Computed values

formula & space group & method & N(E) within ~0.4 eV of EF [states/eV per atom] \\
\hline
hexagonal CaCo3B2 & P6/mmm, #191 & r2SCAN+SOC & 0.376 \\